DFT results

Y2AuPd3 (P4mm) was studied in PBEsol (remark: without LO-TO splitting), where its maximum zone-center phonon frequency (no LO-TO splitting) equals 173 cm^-1.

Sr2Mg2ZnHg3Si4 (Cm) was studied in PBEsol (remark: without LO-TO splitting), where its maximum zone-center phonon frequency (no LO-TO splitting) equals 304 cm^-1.

W5TiN6 (P3m1, No. 156) was studied in MACE-MPA-0 (machine-learned potential) (remark: without LO-TO splitting), where its maximum zone-center phonon frequency (no LO-TO splitting) equals 608 cm^-1.

CoPtNi2Al4 (I4mm, No. 107) was studied in PET-OMat-S (machine-learned potential) (remark: without LO-TO splitting), where its maximum zone-center phonon frequency (no LO-TO splitting) equals 350 cm^-1.